First-principles data

Q: What does r2SCAN meta-GGA give for BaSnS2 (space group P21/c)?
A: The net moment is 0.0 μB per atom.

Q: What does DFT (PBE) give for DyCu2Ge2 (space group I4/mmm) (remark: 4f levels left out)?
A: The computed band gap is 0.0 eV.

Q: What does r2SCAN meta-GGA give for ScCoH4 (space group Cmcm)?
A: The volume is 7 Å³ per atom.

When FeSi (phase not stated) is measured, the saturation moment per atom is 0.1 μB (5 K, disordered alloy, per Fe atom, magnetisation measurements).
Task: estimate the r2SCAN+rVV10 result for FeSi (space group Pm-3m).
Answer: net moment 0.0 μB per atom